Formula, Symmetry, Case, Functional, Theoretical smallest direct gap [eV], measured
Mg2Zn3Se5, Imm2, -, GW (G0W0 from r2SCAN), 3.143, -
rhombohedral SnSb2Te4, R-3m, -, GW (G0W0 from r2SCAN), 0.426, -
Cd2Ge2Sb3P, C2, -, HISS, 0.752, -
monoclinic GaAlBAs3, Cm, -, PBEsol, 0.893, -
cubic sulfur dioxide (SO2), Fm-3m, -, HSE06+D3(BJ), 1.637, -
β-arsenic telluride, R-3m, "under biaxial strain of +2.25% in the (0001) plane, other dimensions fixed", r2SCAN+D4, 0.284, "unstrained As2Te3 (monoclinic, C2/m): band gap = 1.0 eV (0 K)"
trigonal ordered CdSe0.5Te0.5, P3m1, "[0001], [11-20] shear strain component = +4.5%", RS-DDH, 1.061, -
dolomite (CaMgC2O6), -, -, evGW0@r2SCAN, 9.865, -